{"formula": "initially bare tetragonal SrTiO3(001), SrO-ended, after replacing 2.5 O per nm² by 2 Cl each", "case": "removal of one surface atom as SrCl2(g), 1.21 nm² cell", "xc": "RPBE//r2SCAN+rVV10", "remark": "not checked against measurements; a rebuilt layer, which a real surface needn't reach; an upper bound", "removal energy (at the easiest site found, with any ligands taken from the surface) [eV]": 2.55}
{"formula": "Si(110), each top Si atom capped by one H, after adsorption of 3.2 HCl nm⁻²", "case": "removal of one surface atom as SiHCl2(g), cell area 1.25 nm²", "xc": "RPBE//r2SCAN+rVV10", "remark": "not checked against measurements; a rebuilt layer, which a real surface needn't reach; an upper bound", "removal energy (at the easiest site found, with any ligands taken from the surface) [eV]": 2.52}
{"formula": "Ge(100)-(2×1) + 1 Cl per dimer atom + 18.8 O/nm²", "case": "removal of one surface atom as GeCl(g), cell area 1.28 nm²", "xc": "HSE06//r2SCAN+rVV10", "remark": "not checked against measurements; a rebuilt layer, which a real surface needn't reach; an upper bound", "removal energy (at the easiest site found, with any ligands taken from the surface) [eV]": 3.03}
{"formula": "HBr/GaN(10-10) (6.1 molecules nm⁻² adsorbed on the clean surface)", "case": "removal of one surface atom as NH3(g), cell area 0.99 nm²", "xc": "RPBE//r2SCAN+rVV10", "remark": "not checked against measurements; an upper bound", "removal energy (at the easiest site found, with any ligands taken from the surface) [eV]": 2.86}
{"formula": "F-covered W(100) at a coverage of 1.3 F atoms/nm², starting from the clean surface", "case": "removal of one surface atom as WF(g), cell area 0.80 nm²", "xc": "RPBE//r2SCAN+rVV10", "remark": "not checked against measurements; an upper bound; r2SCAN+rVV10's magnetism here may be an artefact", "removal energy (at the easiest site found, with any ligands taken from the surface) [eV]": 7.90}
{"formula": "β-Si3N4(0001) with 6.0 OH and 6.0 NH per nm², after adsorbing 0.7 HF per nm²", "case": "removal of one surface atom as NH3(g), 1.50 nm² cell", "xc": "HSE06//r2SCAN+rVV10", "remark": "not checked against measurements; an upper bound; the starting surface has a lower form", "removal energy (at the easiest site found, with any ligands taken from the surface) [eV]": 4.59}
{"formula": "initially adsorbate-free anatase TiO2(001) with 10.9 × 10¹⁴ O atoms/cm² replaced, 2 F for each O", "case": "removal of one surface atom as TiF4(g), cell area 1.28 nm²", "xc": "rev-vdW-DF2//r2SCAN+rVV10", "remark": "not checked against measurements; a rebuilt layer, which a real surface needn't reach; an upper bound; the starting surface has a lower form", "removal energy (at the easiest site found, with any ligands taken from the surface) [eV]": 0.80}
{"formula": "initially bare Ru(10-10), after adsorbing 17.4 F per nm²", "case": "removal of one surface atom as RuF4(g), 0.92 nm² cell", "xc": "rev-vdW-DF2//r2SCAN+rVV10", "remark": "not checked against measurements; a rebuilt layer, which a real surface needn't reach; an upper bound; its electronic state is in doubt; r2SCAN+rVV10's magnetism here may be an artefact", "removal energy (at the easiest site found, with any ligands taken from the surface) [eV]": 1.07}